First-principles data

| crystal | system | functional | remark | thermochemical onset at 0 K [eV] |
|---|---|---|---|---|
| gas-phase dissociative electron attachment e⁻ + SnMe2Br → SnMeBr⁻ + CH3 | - | B2GP-PLYP-D3(BJ)//ωB97X-D3(BJ) | not checked against measurements | 0.06 |
| the gas-phase dissociative electron attachment e⁻ + BCl2(StBu) → BCl2 + StBu⁻ | - | r2SCAN-D4//ωB97X-D3(BJ) | not checked against measurements | 2.24 |
| gas-phase dissociative ionization e⁻ + BMe(NEt2) → BMe⁺ + NEt2 + 2 e⁻ | - | CCSD(T)//ωB97X-D3(BJ) | not checked against measurements | 12.89 |
| gas-phase dissociative electron attachment e⁻ + InMe → In + CH3⁻ | - | ωB97M-V//ωB97X-D3(BJ) | not checked against measurements | 2.17 |
| gas-phase negative ion formation via e⁻ + NH2OH → HONH⁻ + H | parent molecule: hydroxylamine | PBE0-D3(BJ)//ωB97X-D3(BJ) | not checked against measurements | 3.59 |
| electron-impact ion-pair formation from gas-phase WOBr3 giving WOBr2⁺ and Br⁻ | - | CCSD(T)//ωB97X-D3(BJ) | not checked against measurements; some of this molecule's thresholds have a large triples correction | 8.34 |
| e + IrHF3 → H + IrF3+ + 2e (dissociative ionization, gas phase) | - | B2GP-PLYP-D3(BJ)//ωB97X-D3(BJ) | not checked against measurements; includes a large, rough spin-orbit shift; a ground state's spin is unsure | 13.19 |
| gas-phase reaction e + RhCl2(OH) → OH⁺ + RhCl2 + 2e | - | PBE0-D3(BJ)//ωB97X-D3(BJ) | not checked against measurements; a ground state's spin is unsure | 15.06 |